Computed values

GaN(0001) with a mixed 3:1 OH:H2O termination, one group on every top Ga atom, reaction OH* + aniline → NHPh* + H2O, supercell area of 1.05 nm² | HSE06-D3(BJ)//r2SCAN+rVV10 (remark: r2SCAN+rVV10 missed its lab check on barriers; other bonds change too; the polar slab has an unscreened field; the slab has a lower form) | barrier height measured from the adsorbed state: 1.11 eV | transition-state level, with the zero of energy at the separated reactants: 0.34 eV
TS for the abstraction Zn(CH3)2 + CH3 → Zn(CH2)(CH3) + CH4 in the gas phase, reaction path with 2S+1 = 2 | ωB97X-D3(BJ) | magnitude of the imaginary vibrational frequency: 1744 cm-1 | net Hirshfeld charge on the first reactant moiety: 0.02 e | integrated spin density on the atoms of reactant 1: 0.49
H2_ads + Cl_ads → HCl_ads + H_ads on silicon-terminated IrSi(011) (indexed with b < a < c) | harmonic transition-state theory on rev-vdW-DF2 (remark: this method missed its lab check on barriers) | log10 of the forward rate constant in site⁻¹ s⁻¹ at 200 °C and unit coverages: 0.3 | log10 of the forward rate constant in site⁻¹ s⁻¹ at 300 °C and unit coverages: 1.9 | log10 of the forward rate constant in site⁻¹ s⁻¹ at 400 °C and unit coverages: 3.0 | log10 of the reverse reaction rate per site in s⁻¹ at unit coverages and 300 °C: 10.1
PdBe5 in F-43m, r2SCAN structure | HSE06 | average carrier speed at the Fermi level: 5.76 ×10⁵ m/s
O vacancy in the vicinity of the a-InGaZn4O7/a-HfO2 interface, 4.0 Å from interface 2 in a-InGaZn4O7, coordinated by 1 Ga and 2 Zn | HISS (remark: one site in one model; includes a wider rearrangement of the stack; not converged with the cell's size; a lower structure may be missing; the same calculation in HSE06 missed its lab check) | effective correlation energy U_eff at charge state +1: -1.10 eV
an isolated pair of neutral Ti and Bi atoms, lowest electronic state found, positive if the Bi end is positive | scalar-relativistic r2SCAN | μ at 0.3 Å separation: -2.45 D | μ at 0.35 Å separation: -1.05 D | μ at 0.4 Å separation: 2.38 D | μ at 0.45 Å separation: 0.42 D | μ at 0.5 Å separation: -4.05 D | μ at 0.6 Å separation: -3.91 D
clean (110) surface of RuAl, Br atom (bonded to 2 Ru and Al of the surface) of reacted HBr (split into Br (on Al and Ru) and H (on Ru)), adsorbed at an areal density of 1.00/nm² | RPBE ΔSCF on r2SCAN+rVV10 geometries (remark: not checked against measurements; other products may be lower) | ΔBE(Br 3d5/2) vs. Br bonded to H in HBr(g) (adsorbate-free surface work function Φ added): -3.63 eV
amorphous indium gallium zinc oxide with an atomic ratio of In:Ga:Zn = 1:4:1, Zn atom (neighbours O at 1.92, 1.98, 2.02 and 2.04 Å; nearest metal Ga at 2.89 Å; 4.64 Å from the defect) at an O vacancy holding two H (charge +1; as H2; the missing O was bonded to 3 Ga; nearest metals Ga at 1.9 Å, Ga at 2.4 Å, Ga at 2.8 Å, Ga at 3.0 Å and Ga at 3.2 Å) | LAK on r2SCAN geometries (remark: not checked against measurements; a learned potential made the glass; the isotropic part lacks core polarization; this form is never the stable one in HSE06) | ⁶⁷Zn Fermi contact coupling constant: 9.5 MHz | principal ⁶⁷Zn hyperfine coupling constant of smallest magnitude: 8.9 MHz | intermediate-magnitude principal value of the ⁶⁷Zn hyperfine tensor: 9.3 MHz | ⁶⁷Zn hyperfine coupling Azz (largest-magnitude principal value): 10.3 MHz
amorphous InGaZnO4 (cooled at 270 K/ps), Zn atom (bonded to 4 O at 1.88 to 2.07 Å), defect-free, quenched sample 4 | LAK on r2SCAN geometries (remark: such values missed their lab check; a learned potential made the glass) | C_Q (e²qQ/h) of ⁶⁷Zn: -25.7 MHz
(101) surface of α-cristobalite SiO2 with 4.9 Q³ silanols/nm², loss peak (mostly the O-H stretch of weakly hydrogen-bonded OH bonded to Si) in the infrared difference spectrum (after less before, reacting groups only, field normal to the surface, 20 cm-1 line width) of the step O-H* + GaMe3 → O-GaMe2* + CH4, simulation cell of 1.6 nm² | r2SCAN+rVV10 (remark: not checked against measurements; the product may have lower forms) | IR int. loss (normalized per cell, height-matched single line): 18 km/mol
aqueous oxidation of the Si-H bond of Si(OSiH3)(SiH3)(OH)-H (a cluster model of silicon with oxygen) by HO2⁻, with 3 extra water molecules treated explicitly, 1 mol L⁻¹ etchant, oxidation via a multistep mechanism | PBE0-D3(BJ)/SMD//B3LYP-D4 (remark: this method missed its lab check; the change with temperature is unreliable) | per-bond log10 TST rate (rate in s⁻¹) for 1 M etchant at T = 80 °C: 5.8
reaction of [Ga(OH)3(NH2)]⁻ with HCl in water to give [GaCl(OH)3]⁻ and NH3, undissociated solutes at 1 mol L⁻¹ in pure water, no explicit solvent molecules | PBE0-D3(BJ)/SMD//B3LYP-D4 (remark: checked against only a few measurements) | free-energy change ΔG from reactants to products at 25 °C: -129.9 kJ mol⁻¹